* Pb₂ZrSnO₆ (No. 25): MACE-MPA-0 (machine-learned potential) (remark: without LO-TO splitting) highest zone-center phonon 662 cm⁻¹